{"formula": "CaZnIn", "sg": "#189", "xc": "PBEsol", "density of states within about 0.2 eV of the Fermi energy [states/eV per atom]": 0.574}
{"formula": "Ba8ZnGa2", "sg": "C2/m", "xc": "r²SCAN+D4", "density of states within about 0.4 eV of the Fermi energy [states/eV per atom]": 0.939}
{"formula": "Ir3RhIn4", "sg": "#139", "case": "neutral iridium vacancy defect (14-fold site), supercell of 32 atoms", "xc": "MS-PBEl", "density of states within about 0.4 eV of the Fermi energy [states/eV per atom]": 0.470}
{"formula": "LaIr4Se8", "sg": "#166", "xc": "r2SCAN", "lattice constant a [Å]": 7.583, "cell length c [Å]": 18.59}
{"formula": "WFePt2", "sg": "#123", "xc": "r²SCAN+rVV10", "density of states within about 0.2 eV of the Fermi energy [states/eV per atom]": 0.480, "⟨vF⟩ [10⁵ m/s]": 5.351, "spin polarization P close to the Fermi level [%]": -27.55, "highest spin moment of any atom [Bohr magnetons]": 3.288}
{"formula": "vanadium(III) oxyfluoride(001) slab", "sg": "#92", "case": "thickness t = 6.1 Å", "xc": "r²SCAN+D3(BJ)-ATM", "highest spin moment of any atom [Bohr magnetons]": 1.747}
{"formula": "hexagonal Laves phase Be2W", "case": "neutral beryllium vacancy defect (site 2 of 2), 36-atom simulation cell, W-rich chemical potentials", "xc": "HSE06", "remark": "doubtful: it includes the strain energy of another functional's geometry", "energy of formation [eV]": 2.65}
{"formula": "Bi4S5Se(010) slab", "sg": "#12", "case": "thickness t = 4.0 Å", "xc": "r2SCAN", "E_surf [J m-2]": 0.18}
{"formula": "ZrCrGe(10-10) slab", "sg": "#189", "case": "thickness t = 17.5 Å", "xc": "PBEsol", "net magnetization [μ_B/atom]": 0.59}
{"formula": "VIr2Al8", "sg": "#71", "xc": "PBEsol", "density of states within about 0.4 eV of the Fermi energy [states/eV per atom]": 0.234}
{"formula": "BaMnIrAs2", "sg": "#119", "xc": "mBEEF", "remark": "not the ground state", "density of states within about 0.4 eV of the Fermi energy [states/eV per atom]": 0.589, "spin polarization P close to the Fermi level [%]": 30.07, "highest spin moment of any atom [Bohr magnetons]": 3.634}
{"formula": "HfCu2Al", "sg": "#194", "case": "neutral aluminum-on-hafnium antisite, supercell of 32 atoms", "xc": "TM", "density of states within about 0.4 eV of the Fermi energy [states/eV per atom]": 0.388}